Simulation summary

PBEsol ΔSCF on HSE06 geometries predicts that a Zn atom (bonded to 4 O at 1.92 to 2.02 Å; 4.3 Å from the defect's centre; 5.1 Å into the amorphous InGaZn4O7 from the interface) at N on O's site with added H (charge +3; spin moment 1 μB; 5.8 Å into the amorphous InGaZn4O7 from the interface) in a stack of amorphous Al2O3 on amorphous InGaZn4O7 (remark: atoms' shifts narrowly missed their lab check; one small model of the interface; includes a wider rearrangement of the stack; atoms move off their sites) has an initial-state part of the Zn 2p shift (relative to the mean line inside the amorphous InGaZn4O7 without the defect) of 0.74 eV and a final-state (screening) part of the Zn 2p shift (relative to the mean line inside the amorphous InGaZn4O7 without the defect) of -0.09 eV.